DFT results

A neutral Zr vacancy (VZr) in cubic AgIrZrSc (space group #216) (32-atom simulation cell) was studied in PBEsol, where its density of states within about 0.4 eV of the Fermi level equals 0.765 states/eV per atom.
Within PBEsol, trigonal Ga2V3TaC2 (space group #156) is found to have a bulk modulus of 192 GPa.
Within r2SCAN, the (1 0 1) tetragonal Fe2EuSi2 surface (space group #139) (7.3 Å thick film) is found to have a density of states within about 0.2 eV of the Fermi level of 0.879 states/eV per atom, a spin polarisation near the Fermi level of 40.22 % and a largest spin moment on one atom of 6.375 μB.
Within MS-PBEl, tetragonal CeSF (space group #129) is found to have a magnetic moment of 0.3 μB per atom.
Within HSE06, a Sb substitutional on Si (SbSi) (site 3 of 4) in orthorhombic Ni3TiSi4 (space group #26) (12.5% Sb-doped) is found to have a density of states within about 0.4 eV of the Fermi level of 0.309 states/eV per atom.
Within HSE06+D3(BJ), a neutral Se vacancy (VSe) (3-fold site) in monoclinic Al2Se5 (space group #12) (42-atom simulation cell) (remark: doubtful: the cell's symmetry or starting geometry may have kept it from a lower structure) is found to have a computed widest gap near the Fermi level of 2.128 eV and a computed gap between filled and empty levels of 2.128 eV.
monoclinic SnCdAt4 (space group #11) was studied in optB86b-vdW (remark: doubtful: it includes the strain energy of another functional's geometry), where its formation energy equals -0.6 eV per atom.
A neutral O vacancy (VO) (site 2 of 2) in tetragonal SnBaO3 (space group #123) ((001) biaxial strain ε = -3%, 30-atom cell, relative to the pure elements) was studied in r²SCAN+D3(BJ) (remark: doubtful: it includes the strain energy of another functional's geometry), where its formation energy equals 5.0 eV.